- RuInO4 (space group P2/c), (001) surface, 10.4 Å film: hybrid DFT (HSE06) (remark: not the ground state) mean distance to the nearest neighbour 1.903 Å, distance between the film's outermost nuclei 9.359 Å, shortest distance between two atoms 1.771 Å
- wolframite-type magnesium molybdate (space group P2/c), (110) slab, 7.2 Å film: hybrid DFT (HSE06) mean distance to the nearest neighbour 1.805 Å, distance between the film's outermost nuclei 7.637 Å, shortest distance between two atoms 1.715 Å
- ZrTiPt₂Si₂ (space group Pmc2₁), (010) slab, 7.4 Å film: DFT (r2SCAN) mean distance to the nearest neighbour 2.509 Å, distance between the film's outermost nuclei 6.079 Å, shortest distance between two atoms 2.355 Å
- BaAg₂Al (space group P6₃/mmc), (10-10) slab, 11.9 Å film: DFT (r2SCAN) mean distance to the nearest neighbour 2.860 Å, distance between the film's outermost nuclei 10.36 Å, shortest distance between two atoms 2.654 Å